Calculated properties

LAK run on Hf2PtS4Se2 (space group P3m1), neutral S vacancy (site 4 of 4), 36-atom cell (remark: doubtful: the moment doesn't fit the electron count, so bands are partly filled on this k-mesh) finished: theoretical largest gap near EF = 0.438 eV, theoretical ε(lowest unoccupied) − ε(highest occupied) = 0.000 eV
HSE03 run on Nb1 Te4 Zr1 (space group C2/m, no. 12), neutral Te antisite on the Nb site, 36-atom simulation cell finished: electronic DOS in a window of about ±0.4 eV centered on the Fermi energy = 0.405 states/eV per atom
DFT (PBEsol) run on ordered W0.25Mo0.75C (space group Pmn21, no. 31), neutral Mo antisite on the W site, 32-atom cell, μi = μi(pure element) finished: E_form = 0.0 eV
DFT-LDA run on Ca3Ni2Zn2Sb4 (space group P-3m1), Cu substituting for Zn, 1 in 6 finished: electronic DOS in a window of about ±0.4 eV centered on the Fermi energy = 0.569 states/eV per atom
optB88-vdW run on Pt1 Zn3 (space group Pmmn, no. 59), (100) face, 4.4 Å thick film (remark: doubtful: it includes the strain energy of another functional's geometry) finished: surface energy per unit area = 1.3 J m⁻²
mTASK run on O5 Pb1 Sr4 (space group I4, no. 79), neutral vacant O site (5-fold site), 40-atom simulation cell finished: theoretical largest gap near EF = 2.659 eV, theoretical ε(lowest unoccupied) − ε(highest occupied) = 2.659 eV
r2SCAN+SOC run on Ir1 Si1 Ta1 (space group Pnma, no. 62), substitutional Bi on the Ir site, 1 of 8 replaced finished: electronic DOS in a window of about ±0.4 eV centered on the Fermi energy = 0.400 states/eV per atom
r2SCAN meta-GGA run on tetragonal SrTiO3 (space group I4/mcm, no. 140), substitutional Bi on the Ti site, 1 of 8 replaced (remark: doubtful) finished: total magnetic moment per cell = 0.111 μB, maximum spin magnetic moment on a single atom = 0.019 μB
r2SCAN+rVV10 run on Al1 Co1 Ti1 V1 (space group F-43m, no. 216), (110) face, 4.2 Å thick film finished: surface energy per unit area = 2.5 J m⁻²
r2SCAN meta-GGA run on Au2 Ba1 O2 (space group Fddd, no. 70), substitutional Sr on the Ba site, 1 of 6 replaced finished: cell length a = 8.469 angstrom, b lattice parameter = 8.453 angstrom, mean dopant-site bond length (CN = 2) = 2.495 angstrom, atomic volume change ΔΩ/Ω0 = -1.345 %
DFT-LDA run on Co2 Hf2 Ir1, (100) film, with a thickness of about 10 Å, orientation given in the ordered crystal's own axes finished: net magnetic moment μ = 0.2 μB/atom
r2SCAN meta-GGA run on CaV2O5 (space group Pmmn) finished: maximum spin magnetic moment on a single atom = 0.979 μB
PET-OMAD-S (machine-learned potential) run on Ba1 Pb3 (space group R-3m, no. 166) finished: volume = 33 Å3/atom
r2SCAN meta-GGA run on ordered Ta0.375Nb0.625P (space group Amm2, no. 38), substitutional Mo on the Nb site (site 3 of 4), 1 of 10 replaced finished: substitution energy = 0.9 eV
HSE06 hybrid DFT run on Au8 Hf2 Zn1 (space group Immm, no. 71) finished: theoretical energy gap = 0.0 eV
r2SCAN+SOC run on Mg2 Pt1 Sr1 (space group R3m, no. 160), (11-20) face, 11.5 Å thick film (remark: doubtful: it includes the strain energy of another functional's geometry) finished: surface energy per unit area = 0.8 J m⁻²
HSE12s run on SrNiGa3 (space group I4mm) finished: electronic DOS in a window of about ±0.2 eV centered on the Fermi energy = 0.387 states/eV per atom
r2SCAN meta-GGA run on Al2 Cu2 Pd2 Ti1 Zr1 (space group P-4m2, no. 115) finished: cell length a = 4.366 angstrom, c = 6.307 angstrom
DFT (PBEsol) run on La1 Pd1 Si1 (space group I41md, no. 109), substitutional Gd on the La site, with 10% gadolinium finished: electronic DOS in a window of about ±0.4 eV centered on the Fermi energy = 0.685 states/eV per atom, spin polarisation of the electronic states near the Fermi level = -1.72 %, total magnetic moment per cell = 7.048 μB, maximum spin magnetic moment on a single atom = 7.008 μB
r2SCAN meta-GGA run on Al2 C2 Cr1 Ti3 (space group P3m1, no. 156), substitutional Sc on the Ti site (site 3 of 3), 1 of 12 replaced finished: substitution energy = 0.8 eV
r2SCAN meta-GGA run on F6 Fr2 Ru1 (space group P-3m1, no. 164), neutral Ru interstitial, 27-atom simulation cell finished: electronic DOS in a window of about ±0.4 eV centered on the Fermi energy = 0.317 states/eV per atom, spin polarisation of the electronic states near the Fermi level = -58.33 %, total magnetic moment per cell = 4.003 μB, maximum spin magnetic moment on a single atom = 1.211 μB
HSE06 hybrid DFT run on double perovskite Ba2MgTeO6 finished: theoretical largest gap near EF = 3.865 eV, theoretical ε(lowest unoccupied) − ε(highest occupied) = 3.865 eV
HSE12 run on Hg1 Te3 Zn2 (space group I-4m2, no. 119), (100) face, 4.4 Å thick film finished: theoretical smallest direct gap = 2.642 eV
DFT (PBEsol) run on LaOs4As12 (space group Im-3), neutral As-on-Os antisite, 34-atom cell, from the pure elements finished: E_form = 2.1 eV
r2SCAN+D3(BJ) run on Bi2 Po2 S1 (space group R-3m, no. 166), sheet, 1 ML finished: hole effective mass mh* harmonically averaged over directions = 0.318 m0
HSE06 hybrid DFT run on Al1 Ca2 Ge4 Pt3 (space group P-4m2, no. 115), neutral vacant Ca site, 30-atom simulation cell finished: electronic DOS in a window of about ±0.4 eV centered on the Fermi energy = 0.377 states/eV per atom
r2SCAN meta-GGA run on Ga2 In1 P3 (space group Pmn21, no. 31), neutral Ga antisite on the P site (next to 4 Ga), 24-atom cell, μi = μi(pure element) (remark: doubtful) finished: E_form = 2.6 eV
DFT (PBEsol) run on zinc-blende MgSe (space group F-43m, no. 216), substitutional Sb on the Se site, 1 of 27 replaced finished: total magnetic moment per cell = 1 μB, maximum spin magnetic moment on a single atom = 0.328 μB
r2SCAN meta-GGA run on Al2BP2As (space group I-4m2) finished: cell length a = 3.656 angstrom, c = 16.26 angstrom
v2-sregTM run on HfRhPdSn (space group F-43m) finished: theoretical energy gap = 0.0 eV
r2SCAN meta-GGA run on Au1 Mg1 O6 Se2 (space group P-1, no. 2), neutral O interstitial, 30-atom simulation cell (remark: doubtful: the average over energy may be far from the value at the Fermi level itself, and can even change the other way) finished: electronic DOS in a window of about ±0.4 eV centered on the Fermi energy = 0.108 states/eV per atom
HSE06 hybrid DFT run on Ag1 C2 N2 Na1 (space group R-3m, no. 166), substitutional Au on the Ag site, 1 of 4 replaced finished: theoretical largest gap near EF = 3.480 eV, theoretical ε(lowest unoccupied) − ε(highest occupied) = 3.480 eV